Simulation summary

S segregated to the coincidence interface between Ru(0001) and TiN(001) (one impurity atom per 1.01 nm², near-coincidence match of 16:11 surface cells, in-plane rotation 4.3°, misfit accommodated by straining TiN 3.1% and -0.2%) was studied in DFT (r2SCAN) (remark: not checked against measurements; an idealized interface, with no sites tried inside the TiN), where its free-surface segregation energy from a substitutional site in bulk Ru (negative if bound) (solute on the TiN fracture surface) equals -2.87 eV.